Computed values

r²SCAN with half a core hole run on amorphous InGaO_x (In/Ga = 1/5), O atom (neighbours Ga at 1.82 Å (which has 4 O), Ga at 1.90 Å (4 O), In at 2.14 Å (5 O)), undefected host, quenched structure no. 8, broadening width 1 eV, energies corrected to reproduce the experimental peak in ZnO (remark: not checked against measurements; a learned potential made the glass) finished: O K-edge absorption intensity at the top of peak 1 of 3 (as a cross section) = 0.85 Mb, maximum cross-section σ_max of O K-edge absorption peak 2 of 3 = 1.40 Mb, oxygen K-edge X-ray absorption cross section at peak 3 of 3 = 0.44 Mb
r²SCAN with half a core hole run on underdense amorphous InGaZnO4 of density 5.53 g/cm³, O atom (neighbours Ga at 1.85 Å (which has 5 O), Ga at 1.87 Å (4 O), In at 2.19 Å (5 O)), undefected host, quenched structure no. 5, broadening width 1 eV, energies corrected to reproduce the experimental peak in ZnO (remark: not checked against measurements; a learned potential made the glass) finished: O K-edge absorption intensity at the top of peak 1 of 4 (as a cross section) = 0.94 Mb, maximum cross-section σ_max of O K-edge absorption peak 2 of 4 = 1.13 Mb, oxygen K-edge X-ray absorption cross section at peak 3 of 4 = 0.73 Mb, cross section at the 4th of 4 maxima in the O K-edge XANES = 0.59 Mb